First-principles data

CsAlTe2 [C2], I substituting for Te (4-fold site), 1 in 16 by hybrid DFT (HSE06) -> calculated ε(lowest unoccupied) − ε(highest occupied) 1.354 eV, net spin magnetisation per cell 1 μ_B, maximum local spin moment 0.304 μ_B
triclinic In3Ga3P2As4 [P1], neutral arsenic-site vacancy (site 4 of 4), 24-atom cell by DFT (r2SCAN) -> calculated ε(lowest unoccupied) − ε(highest occupied) 0.000 eV
cubic Sr3NBi [Pm-3m], substitutional germanium on the nitrogen site, 1 in 7 by HISS -> calculated ε(lowest unoccupied) − ε(highest occupied) 0.525 eV
monoclinic InGa7As3Sb5 [Pm], neutral antimony-site vacancy (site 2 of 5), 32-atom cell by hybrid DFT (HSE06) -> calculated ε(lowest unoccupied) − ε(highest occupied) 0.000 eV
orthorhombic trivanadium heptoxide (V3O7) [Pmmn], neutral vanadium-site vacancy (7-fold site), 40-atom cell by HSE06+D3(BJ) -> calculated ε(lowest unoccupied) − ε(highest occupied) 1.186 eV, net spin magnetisation per cell 1 μ_B, maximum local spin moment 0.906 μ_B
CdHg2STe2 [Imm2], Au substituting for Hg (next to 4 Te), 1 in 10 by DFT (r2SCAN) -> calculated ε(lowest unoccupied) − ε(highest occupied) 0.000 eV
PtGeTe [P213], neutral Ge vacancy, 24-atom cell by SOGGA -> calculated ε(lowest unoccupied) − ε(highest occupied) 0.153 eV
orthorhombic In6AlSb7 [Imm2], neutral indium-site vacancy (site 2 of 3), 28-atom cell by DFT (r2SCAN) (remark: doubtful: the moment doesn't fit the electron count, so bands are partly filled on this k-mesh) -> calculated ε(lowest unoccupied) − ε(highest occupied) 0.000 eV
orthorhombic Ga4AlAsSb4 [Imm2], neutral antisite arsenic on the gallium sublattice (site 3 of 4), 50-atom cell by r2SCAN+rVV10 -> calculated ε(lowest unoccupied) − ε(highest occupied) 0.218 eV
triclinic InGa2TeSe2 [P1], substitutional iodine on the selenium site (site 4 of 4), 1 in 12 by rVV10 -> calculated ε(lowest unoccupied) − ε(highest occupied) 0.000 eV
cubic Co4B6O13 [I-43m], neutral interstitial copper, 46-atom cell by DFT (PBEsol) (remark: not the ground state) -> calculated ε(lowest unoccupied) − ε(highest occupied) 0.090 eV
trigonal Ta3Nb4N7 [P3m1], substitutional bismuth on the tantalum site (site 3 of 3), 16.7% Bi by hybrid DFT (HSE06) -> calculated ε(lowest unoccupied) − ε(highest occupied) 0.000 eV, net spin magnetisation per cell 0.006 μ_B, maximum local spin moment 0.008 μ_B